{"compound": "Al₁₂Mo₁₂O₃₅N", "space_group": "No. 8", "method": "r2SCAN+U", "remark": "the magnetic order is undecided", "magnetic moment [μB per atom]": 0.02}
{"compound": "Mn₆In₂B", "space_group": "No. 225", "method": "DFT (r2SCAN)", "magnetic moment [μB per atom]": 0.00}
{"compound": "Rb₁₁La₈Ta₁₂O₄₇(OH)", "space_group": "No. 1", "method": "hybrid DFT (HSE06)", "magnetic moment [μB per atom]": 0.00}
{"compound": "GeH₆C₂P₂O₆", "space_group": "No. 173", "method": "r2SCAN+rVV10", "magnetic moment [μB per atom]": 0.00}
{"compound": "CoNiB", "space_group": "No. 127", "method": "DFT (r2SCAN)", "magnetic moment [μB per atom]": 0.00}
{"compound": "ScTi3Ni3Pt9", "space_group": "P4/mmm", "method": "DFT (r2SCAN)", "magnetic moment [μB per atom]": 0.00}
{"compound": "InZr₃S₆", "space_group": "No. 162", "method": "DFT (r2SCAN)", "magnetic moment [μB per atom]": 0.00}
{"compound": "LiPr₄CuO₈", "space_group": "No. 65", "method": "DFT (r2SCAN)", "remark": "4f moments left out", "magnetic moment [μB per atom]": 0.00}